PBE+D3(BJ) run on TaSSe (#11), isolated sheet, 5-layer stack finished: WF = 4.89 eV
GGA-PBE run on ordered In0.6Al0.4Sb (#44) finished: cell parameter a = 4.575 Å, b = 22.84 Å, c lattice constant = 6.466 Å, ρ = 4.950 g/cc, ⟨dNN⟩ = 2.751 Å, average distance d_avg from In to the 4 nearest atoms = 2.859 Å
GGA-PBEsol run on hafnium tantalum germanide HfTa2Ge6 (#21), V_Ge (q = 0) center (next to 5 Ge, 3 Hf and 2 Ta), 36 atoms per supercell finished: mean outward displacement of first-shell atoms from the defect site = -0.043 Å, largest atomic shift in the host crystal = 0.187 Å
revPBE run on LiC (Immm), P substituting for C, 1 in 16 finished: net magnetic moment of the simulation cell (spin only) = 1 Bohr magnetons, largest atomic spin magnetic moment = 0.340 Bohr magnetons
PBE+U run on wurtzite ZnO, (10-10) slab, film thickness 11.2 Å (remark: doubtful: it includes the strain energy of another functional's geometry) finished: surface formation energy = 0.94 J m⁻²
LDA run on Pb3SeTe2 (P-3m1), (10-10) surface, 11.8 Å film finished: ionisation energy = 4.83 eV
r²SCAN run on Li9Bi2Sb (Immm), (001) surface, 7.0 Å film finished: CBM depth below vacuum = 3.37 eV
PBEsol+D3(BJ) run on Zn3CdS4 (P-43m) finished: mean atomic volume = 20.3 Å^3/atom